Computed values

[r2SCAN] Cu-Ta-Al compound CuTaAl6 (#123): mass per unit volume = 5.542 g/cm3, average nearest-neighbor distance ⟨dNN⟩ = 2.746 Å, unit cell dimension a = 3.883 Å, c lattice constant = 8.076 Å, mean distance d_avg of the 12 nearest atoms from the Cu site = 2.752 Å
[HSE06] Li2CdSiSe4 (#82): lowest zone-center optical phonon frequency (negative if imaginary) = 60.84 cm^-1